First-principles data

| Compound | System | Theory | Remark | Binding energy (positive if bound) relative to 2 separate atoms of interstitial H 1.2 Å into the amorphous SiO2 (Fermi level at the VBM of Si0.75Ge0.25) [eV] | Binding energy (positive if bound) relative to 2 separate atoms of interstitial H 1.2 Å into the amorphous SiO2 (Fermi level at mid-gap of Si0.75Ge0.25) [eV] | Binding energy (positive if bound) relative to 2 separate atoms of interstitial H 1.2 Å into the amorphous SiO2 (Fermi level at the CBM of Si0.75Ge0.25) [eV] |
|---|---|---|---|---|---|---|
| O vacancy decorated with 2 H atoms in the interfacial region of HfO2/SiO2 on Si0.75Ge0.25(001) strained to Si | in a-SiO2, 0.9 Å from Si0.75Ge0.25/SiO2 interface 1 at the top Si0.75Ge0.25(001) surface | HSE | one site in one model; not checked against measurements | 2.09 | 1.17 | 0.26 |